Computed values

- rhombohedral La2CoGaO6 (space group R-3): r2SCAN+U bulk modulus B_0 195 GPa
- CsNdCdTe3 (space group Cmcm): HSE06 hybrid DFT (remark: 4f levels left out) calculated band gap 2.2 eV